Simulation summary

SevenNet-l3i5 (machine-learned potential) predicts that Ag2 Mg3 P2 Se1 (P4/mmm) has a C11 of 115.5 GPa, a C12 of 52.95 GPa, a C13 of 49.64 GPa, a C33 of 103.7 GPa and a C44 of -19.36 GPa.